{"formula": "Sr₂LaNbO₆", "sg": "I4/m, no. 87", "xc": "AM05", "theoretical lowest direct band-gap energy E_dir [eV]": 3.315}
{"formula": "FeIr", "sg": "R3̄m, no. 166", "xc": "DFT (PBEsol)", "remark": "doubtful: the average over energy may be far from the value at the Fermi level itself, and can even change the other way", "DOS near E_F (about ±0.4 eV) [states/eV per atom]": 0.912}
{"formula": "MgZn3O4", "sg": "Cm", "case": "at 7.5 GPa", "xc": "DFT (PBEsol)", "longest Zn bond length in the first coordination shell [Å]": 1.962, "volumetric strain [%]": -4.745}
{"formula": "HfNb₂N₃", "sg": "I4/mmm, no. 139", "case": "under uniaxial strain of -1% in the [001] direction", "xc": "PET-MAD-S 1.6 (machine-learned potential)", "strain-induced change in total energy [meV atom⁻¹]": 1.411, "uniaxial stress (tension positive) [GPa]": -4.035}